1. NaCaInF6 [P3]: PBEsol V/N 11.6 Å³/atom
2. Zr8In4Cd3Ga [I4/mmm], uniaxial strain ε = -1% along [001]: r2SCAN V/N 21.3 Å³/atom